DFT results

We ran r²SCAN+rVV10 on cubic zinc-blende AlN with 8.33% of the cations substituted by Y (0 GPa, Al<sub>44</sub>Y<sub>4</sub>N<sub>48</sub> quasirandom supercell, single configuration) (remark: not checked against measurements) and found that its energy relative to the wurtzite phase is 91.6 meV per formula unit. We ran DFT-r2SCAN on layered hexagonal (held flat) Al0.67Sc0.33N with In on 2.08% of the cation sites (stress-free, one quasi-random Al31Sc16InN48 cell) (remark: not checked against measurements) and found that its energy relative to the wurtzite phase is 89.2 meV per formula unit. When layered hexagonal phase of AlN with a chromium cation fraction of 50%, constrained to stay flat (0 GPa, Al<sub>24</sub>Cr<sub>24</sub>N<sub>48</sub> quasirandom supercell, single configuration) is calculated with HSE06 on r²SCAN+rVV10 geometries (remark: not checked against measurements; a structure wasn't relaxed in its final electronic state; an electronic state is unsure; a structure has almost no gap, so the k-mesh may be too coarse; sensitive to the k-mesh or electronic state), the energy relative to the wurtzite phase is -49.8 meV per formula unit. When layered hexagonal phase of ZnO with a magnesium cation fraction of 8.33%, constrained to stay flat (0 GPa, Zn<sub>44</sub>Mg<sub>4</sub>O<sub>48</sub> quasirandom supercell, single configuration) is calculated with r²SCAN+rVV10 (remark: not checked against measurements), the energy relative to the wurtzite phase is 92.0 meV per formula unit. We ran r²SCAN+rVV10 on column-ordered Y-substituted AlN (25% of cations, whole columns along c) in the layered hexagonal structure with the buckling fixed at zero (Al<sub>36</sub>Y<sub>12</sub>N<sub>48</sub> supercell, zero stress) (remark: not checked against measurements) and found that its energy relative to the wurtzite phase is 309.9 meV per formula unit. When zinc blende AlN with Mg on 4.17% of the cation sites and Zr on 4.17% of the cation sites (stress-free, one quasi-random Al44Mg2Zr2N48 cell) is calculated with DFT-r2SCAN (remark: not checked against measurements), the energy relative to the wurtzite phase is 66.6 meV per formula unit. When rock salt Al0.75Sc0.25N with Y on 4.17% of the cation sites (stress-free, one quasi-random Al34Sc12Y2N48 cell) is calculated with DFT (LDA) (remark: the same calculation in r2SCAN+rVV10 missed its lab check), the energy relative to the wurtzite phase is 88.7 meV per formula unit. We ran DFT-r2SCAN on layered hexagonal phase of AlN with an ytterbium cation fraction of 33.3%, constrained to stay flat (0 GPa, Al<sub>32</sub>Yb<sub>16</sub>N<sub>48</sub> quasirandom supercell, single configuration) (remark: not checked against measurements) and found that its energy relative to the wurtzite phase is 188.6 meV per formula unit. We ran r²SCAN+rVV10 on co-substituted layered hexagonal Al<sub>0.75</sub>Sc<sub>0.25</sub>N (no buckling allowed) with Be at a cation fraction of 4.17% and O at an anion fraction of 4.17% (0 GPa, Al<sub>34</sub>Sc<sub>12</sub>Be<sub>2</sub>N<sub>46</sub>O<sub>2</sub> quasirandom supercell, single configuration) (remark: not checked against measurements) and found that its energy relative to the wurtzite phase is 121.9 meV per formula unit. We ran r²SCAN+rVV10 on layered hexagonal (held flat) Al0.75Sc0.25N with Ge on 12.5% of the cation sites and compensating vacancies on 4.17% of the cation sites (stress-free, one quasi-random Al28Sc12Ge6N48 cell) (remark: not checked against measurements) and found that its energy relative to the wurtzite phase is 153.2 meV per formula unit. When sphalerite-type AlN with Ca and Si occupying 12.5% and 12.5% of the cation sublattice, respectively (0 GPa, Al<sub>36</sub>Ca<sub>6</sub>Si<sub>6</sub>N<sub>48</sub> quasirandom supercell, single configuration) is calculated with DFT-r2SCAN (remark: not checked against measurements), the energy relative to the wurtzite phase is 28.8 meV per formula unit. We ran r²SCAN+rVV10 on rs-GaN with 2.08 cation% Li and 4.17 cation% Zr (0 GPa, Ga<sub>45</sub>Zr<sub>2</sub>LiN<sub>48</sub> quasirandom supercell, single configuration) (remark: this method missed its lab check) and found that its energy relative to the wurtzite phase is 771.3 meV per formula unit. We ran DFT (LDA) on layered hexagonal phase of GaN with an indium cation fraction of 41.7%, constrained to stay flat (0 GPa, Ga<sub>28</sub>In<sub>20</sub>N<sub>48</sub> quasirandom supercell, single configuration) (remark: not checked against measurements) and found that its energy relative to the wurtzite phase is 402.4 meV per formula unit. We ran DFT-r2SCAN on sphalerite-type GaN with Zn and Ti occupying 12.5% and 12.5% of the cation sublattice, respectively (0 GPa, Ga<sub>36</sub>Zn<sub>6</sub>Ti<sub>6</sub>N<sub>48</sub> quasirandom supercell, single configuration) (remark: not checked against measurements) and found that its energy relative to the wurtzite phase is -9.0 meV per formula unit. When (Mg, Si) co-doped layered hexagonal AlN with 16.7% Mg and 16.7% Si on the cation sites, layers held flat (0 GPa, Al<sub>32</sub>Mg<sub>8</sub>Si<sub>8</sub>N<sub>48</sub> quasirandom supercell, single configuration) is calculated with DFT-r2SCAN (remark: not checked against measurements), the energy relative to the wurtzite phase is 252.4 meV per formula unit. We ran DFT-PBEsol on zinc blende Ga0.75Sc0.25N with B on 16.7% of the cation sites (stress-free, one quasi-random Ga28Sc12B8N48 cell) (remark: not checked against measurements) and found that its energy relative to the wurtzite phase is 31.1 meV per formula unit. We ran DFT-PBEsol on zinc blende GaN with Zn on 12.5% of the cation sites and compensating vacancies on 4.17% of the N sites (stress-free, one quasi-random Ga42Zn6N46 cell) (remark: not checked against measurements) and found that its energy relative to the wurtzite phase is 28.3 meV per formula unit. We ran r²SCAN+rVV10 on (Zn, Hf) co-doped layered hexagonal GaN with 16.7% Zn and 16.7% Hf on the cation sites, layers held flat (0 GPa, Ga<sub>32</sub>Zn<sub>8</sub>Hf<sub>8</sub>N<sub>48</sub> quasirandom supercell, single configuration) (remark: not checked against measurements) and found that its energy relative to the wurtzite phase is 281.7 meV per formula unit. When cubic zinc-blende AlN with 8.33% of the cations substituted by Gd (0 GPa, Al<sub>44</sub>Gd<sub>4</sub>N<sub>48</sub> quasirandom supercell, single configuration) is calculated with DFT-PBEsol (remark: not checked against measurements), the energy relative to the wurtzite phase is 52.3 meV per formula unit. When rock salt Ga0.75Sc0.25N with In on 2.08% of the cation sites (stress-free, one quasi-random Ga35Sc12InN48 cell) is calculated with DFT-PBEsol (remark: the same calculation in r2SCAN+rVV10 missed its lab check), the energy relative to the wurtzite phase is 444.5 meV per formula unit. When (Ca, Hf) co-doped layered hexagonal AlN with 4.17% Ca and 4.17% Hf on the cation sites, layers held flat (0 GPa, Al<sub>44</sub>Ca<sub>2</sub>Hf<sub>2</sub>N<sub>48</sub> quasirandom supercell, single configuration) is calculated with DFT (LDA) (remark: not checked against measurements), the energy relative to the wurtzite phase is 156.3 meV per formula unit. When layered hexagonal (held flat) AlN with Dy on 4.17% of the cation sites (stress-free, one quasi-random Al46Dy2N48 cell) is calculated with DFT (LDA) (remark: not checked against measurements), the energy relative to the wurtzite phase is 185.6 meV per formula unit. When rock salt Zn0.67Mg0.33O with uncompensated vacancies on 2.08% of the O sites (0 GPa, Zn<sub>32</sub>Mg<sub>16</sub>O<sub>47</sub> quasirandom supercell, single configuration) is calculated with DFT (LDA) (remark: the same calculation in r2SCAN+rVV10 missed its lab check), the energy relative to the wurtzite phase is 61.9 meV per formula unit. We ran DFT-r2SCAN on rock salt AlN with Ge on 18.8% of the cation sites and compensating vacancies on 6.25% of the cation sites (stress-free, one quasi-random Al36Ge9N48 cell) (remark: the same calculation in r2SCAN+rVV10 missed its lab check) and found that its energy relative to the wurtzite phase is 401.9 meV per formula unit.